[r2SCAN] Ag2InBSe4 (I-4): formation energy per atom = -0.33 eV atom⁻¹
[PBEsol] HgZn3SeS3 (Pmm2): formation energy per atom = -0.62 eV atom⁻¹
[PBEsol] Sc3InYN5 (Imm2): formation energy per atom = -1.53 eV atom⁻¹
[RPA@r²SCAN] NaAlSnS4 (I-4): formation energy per atom = -1.12 eV atom⁻¹
[PET-OMAD-S (machine-learned potential)] La2AgGa3 (P3m1): formation energy per atom = -0.60 eV atom⁻¹
[OFR2] Ti3Al5 (Fmm2): formation energy per atom = -0.22 eV atom⁻¹
[PBEsol] CsLiS (P-6m2): formation energy per atom = -1.18 eV atom⁻¹
[PBEsol] Ag2CdSnSe4 (I-42m): formation energy per atom = -0.29 eV atom⁻¹; vs experiment: Ag2CdSnSe4 (orthorhombic, Cmc21): formation enthalpy = -300.8 kJ/mol (298 K, EMF)